At the collision-limit rate theory on PBE0-D3(BJ)//ωB97X-D3(BJ) level, the gas-phase ligand exchange Ni(tmeda)Cl2 + SiH3N(CH3)2 → Ni(N(CH3)2)(tmeda)Cl + SiH3Cl (tmeda: tetramethylethylenediamine) (remark: not checked against measurements; no saddle was found, and the real rate may be far lower) shows an upper bound on log10(k∞/cm³ molecule⁻¹ s⁻¹) at 100 °C of -25.2, an upper bound on log10(k∞/cm³ molecule⁻¹ s⁻¹) at 200 °C of -22.0, an upper bound on log10(k∞/cm³ molecule⁻¹ s⁻¹) at 300 °C of -19.9 and an upper bound on log10(k∞/cm³ molecule⁻¹ s⁻¹) at 400 °C of -18.5. According to RPBE//r²SCAN+rVV10, the reaction Sc(acnac)* + F* + Hacnac(g) → Sc(acnac)2* + HF(g) (acnac = 4-iminopent-2-en-2-olate) at a top Sc atom (originally bonded to 5 F) on five-coordinate site of ScF3(100) (lateral cell area of 1.62 nm²) (remark: not checked against measurements; a state may be metastable; includes a rearrangement of the surface) has a reaction energy of the ligand's uptake of 2.20 eV. At the rev-vdW-DF2 level, the band of the bend of CH bonded to two C, Ir and Ru (the 2nd highest in wavenumber of 3 such; one mode per cell) at the reacting site after the step Ru(EtCp)2 → C14H17Ru* + H* (Ru(EtCp)2 dissociates at a C-H bond of an ethyl's CH3) on bare Ir(111) (1.0 nm² cell) (remark: not checked against measurements; the product may have lower forms) shows an IR band intensity per simulation cell (electric field along the surface normal) of 0.3 km/mol. According to transition-state theory with Eckart tunneling on PBE0-D3(BJ)//ωB97X-D3(BJ), the gas-phase protolysis Ti(CH3CH(CH3)O)4 + HCOOH → Ti(CH3CH(CH3)O)3(HCOO) + CH3CH(CH3)OH (remark: the same calculation in ωB97M-V missed its lab check on rates; overstated, as the saddle lies below the reactants) has a log₁₀[k∞(100 °C)/(cm³ molec⁻¹ s⁻¹)] of -9.5, a log₁₀[k∞(200 °C)/(cm³ molec⁻¹ s⁻¹)] of -9.5, a log₁₀[k∞(300 °C)/(cm³ molec⁻¹ s⁻¹)] of -10.0 and a log₁₀[k∞(400 °C)/(cm³ molec⁻¹ s⁻¹)] of -10.7. According to r²SCAN+rVV10, the band of the C-H stretch of CH2 bonded to C and N (the higher in wavenumber of 2 such; one mode per cell) at the reacting site after the step O-H* + SiMe3(NEt2) → O-SiMe2(NEt2)* + CH4 on hydroxylated α-cristobalite SiO2(101) (single silanols, 4.9 OH/nm²) (lateral cell size 1.6 nm²) (remark: such values missed their lab check in r2SCAN+rVV10; the product may have lower forms) has an ω_harm of 3067 cm^-1, a fundamental frequency in the Morse oscillator model of 2933 cm^-1 and a harmonic frequency with H replaced by D of 2269 cm^-1. According to r2SCAN, a near-interface dangling-bond defect on a Si atom bonded to three C atoms, in SiO2 on the polar (0001)/(000-1) surfaces of 4H-SiC (0.8 Å into the 4H-SiC from interface 1, the Si face, (0001), of 4H-SiC against SiO2, total charge 0, reaction: Si• + H2S → Si-SH + H) (remark: one path at one site in one model; more than one step, with one saddle converged; not checked against measurements) has an ETS relative to neutral DB + H2S(g) of 2.22 eV. At the r²SCAN+rVV10 level, the band of the Si-N stretch of NH2 bonded to Si (mixed with the motion of the slab's own bonds; the lower in wavenumber of 2 such; one mode per cell) at the reacting site before the step N-H* + N-Hf(NH2)3* → (N)2Hf(NH2)2* + NH3 (earlier: HfCl4 binds at N-H and loses Cl as HCl, then NH3 replaces the grafted group's Cl with NH2, releasing HCl (three times)) on β-Si3N4(0001) with 6.0 NH2 and 6.0 NH per nm² (1.5 nm² cell) shows an average length of the stretching bonds of 1.745 Å, a bond-parallel Cartesian force constant k∥ between the two bonded atoms of 18.1 eV/Å² and a relative weight of the specified vibration in the band of 63 %. According to HSE06 at r²SCAN's lattice, a nearest-neighbor Be_{In}–P_{In} pair in zinc-blende InP in F-43m, no. 216 (Cs-symmetric defect, net charge +1) (remark: further local modes may be missing; the cell may be too small) has an average Be–P bond length (3 bonds of the defect Be, 64-site supercell, single k-point) of 2.241 Å and an average P–P bond length over 4 bonds to the defect P in a 64-site supercell with one k-point of 2.272 Å. At the r²SCAN-D4/SMD//B3LYP-D4 level, the aqueous cleavage of the In-O bond of In(OH)2(H2O)-OSn(OH)3 (a cluster model of an oxide of In, Ga, Zn or Sn, such as IGZO or ITO) by oxalic acid (3 further explicit waters, etchant at 1 mol/L, a path on which the metal first binds the new group) (remark: this method missed its lab check; includes the metal's uptake of water; the metal may hold too few waters; forms with a further bridge, which can be much lower, were left out) shows a free energy of the pre-reaction complex with respect to the isolated reactants at 25 °C of -69.3 kJ mol⁻¹, a G_rel of the 1st TS (forming In–O bond, 25 °C, zero at separated reactants) of -39.0 kJ mol⁻¹, a ΔG(INT1) at 25 °C relative to separated reactants (scissile bond intact, incoming non-water ligand coordinated to the metal) of -137.7 kJ mol⁻¹, a Gibbs free energy of the second intermediate (bond intact, new non-water ligand on the metal) relative to the separated reactants at 25 °C of -165.0 kJ mol⁻¹ and a Gibbs free energy change from the separated reactants to the product complex at 25 °C of -58.0 kJ mol⁻¹. At the DD-PBE0 on HSE06 geometries level, a nearest-neighbor Hf_{Al}–Y_{Al} pair in alpha-Al2O3 in R-3c, no. 167 (charge 0, spin 1/2, about C3 symmetry, nucleus: O with 3 Al at 1.84 to 1.98 Å and 1 Hf at 2.04 Å, 2.04 Å from the atom with the most spin, mean of 3 alike) shows an a_iso(¹⁷O) of 0.67 MHz, an axial component of the ¹⁷O hyperfine tensor, (A∥ − A_iso)/2 of -2.59 MHz and an atomic spin population (Voronoi partitioning) of 0.031 electrons. At the r²SCAN ΔSCF on r²SCAN+rVV10 geometries level, a Ta atom (in C12H29N3Ta; bonded to 3 N, and to 3 O of the surface) of the adsorbed product of the step O-H* + Ta(NtBu)(NEt2)3 → O-Ta(NtBu)(NEt2)2* + HNEt2 on hydroxylated monoclinic ZrO2(001) surface (7.5 bridging OH/nm²) (adsorption density 0.93 nm⁻²) (remark: its lab check passed, but had no case like this; its calibration, in a metal, may not carry over; the product may have lower forms; less sure for a transition metal in a compound) shows a binding energy Eb of the tantalum 4f7/2 level with respect to the vacuum level of the surface without adsorbates (calibrated to one measured line) of 29.17 eV. According to G0W0@ωB97X-D3(BJ)//ωB97X-D3(BJ), gaseous HfCpF2 (name: (cyclopentadienyl)difluorohafnium) (remark: not checked against measurements) has an ionization energy of occupied level 1, counted from the highest, degenerate levels grouped of 6.7 eV, an ionization energy of occupied level 2, counted from the highest, degenerate levels grouped of 9.7 eV, an ionization energy of occupied level 3, counted from the highest, degenerate levels grouped of 9.9 eV, an ionization energy of occupied level 4, counted from the highest, degenerate levels grouped of 13.8 eV, an ionization energy of occupied level 5, counted from the highest, degenerate levels grouped of 13.8 eV and an ionization energy of occupied level 6, counted from the highest, degenerate levels grouped of 14.0 eV. According to PBEsol, the band of the bend of OH bonded to Ge (the lower in wavenumber of 2 such; one mode per cell) at the reacting site after the step O-H* + SiMe3(NMe2) → O-SiMe3* + HNMe2 on Ge(100)-(2×1), with one OH and one H on each dimer, and every OH on the same side of the row (1.3 nm² cell) (remark: not checked against measurements; the product may have lower forms) has an IR band intensity per simulation cell (electric field along the surface normal) of 43 km/mol. At the r²SCAN on HSE06 geometries level, C on O's site next to Nb on Hf's site in monoclinic HfO2 in P21/c (charge +2, spin 1/2, on the O site with 3 Hf at a mean 2.08 Å, about C1 symmetry, nucleus: O with 1 Nb at 2.13 Å and 3 Hf at 2.13 to 2.33 Å, 2.76 Å from the atom with the most spin) shows a nuclear quadrupole coupling constant of ¹⁷O of 1.19 MHz and an atomic spin population (Voronoi partitioning) of 0.017 electrons. At the r²SCAN-D4//rev-vdW-DF2 level, the sublimation 1/2 Nb2(OiPr)8(OMe)2(s) → NbC13H31O5(g) (molecular crystal, space group P-1, 1 formula unit per primitive cell, hypothetical packing copied from the Ta analogue) (remark: the same calculation in rev-vdW-DF2 missed its lab check on differences between like compounds) shows an electronic sublimation energy (no vibrational corrections) of 131.3 kJ mol⁻¹ and an enthalpy of sublimation at 298 K of 127.4 kJ mol⁻¹. According to transition-state theory with Eckart tunneling on ωB97M-V//ωB97X-D3(BJ), the reaction MoOCl3 + CH3CH(CH3)OH → MoO(CH3CH(CH3)O)Cl2 + HCl in the gas phase (remark: this method missed its lab check on rates; overstated, as the saddle lies below the reactants) has a log₁₀[k∞(100 °C)/(cm³ molec⁻¹ s⁻¹)] of -13.0, a log₁₀[k∞(200 °C)/(cm³ molec⁻¹ s⁻¹)] of -13.6, a log₁₀[k∞(300 °C)/(cm³ molec⁻¹ s⁻¹)] of -14.0 and a log₁₀[k∞(400 °C)/(cm³ molec⁻¹ s⁻¹)] of -14.3.